Computed values

Calculations on MnCuAl2 [P4/mmm] with r²SCAN yield a C11 of 207 GPa, a C12 of 57.8 GPa, a C13 of 99.9 GPa, a C33 of 134 GPa, a C44 of 105 GPa and a C66 of 84.6 GPa.
Calculations on AgSbO(SeO₃)₂ [Cmcm, #63] with r²SCAN+rVV10 yield a pressure coefficient of the band gap dE_g/dP of 3.9 meV/GPa, a calculated band gap volume deformation potential of -0.19 eV, a calculated direct band gap deformation potential ∂Eg,dir/∂ln V of -0.19 eV and a hydrostatic bulk modulus of 48.7 GPa.